{"compound": "RbLiO8Br2", "space_group": "R3m", "method": "HSE06@PBE", "theoretical energy gap [eV]": 4.64}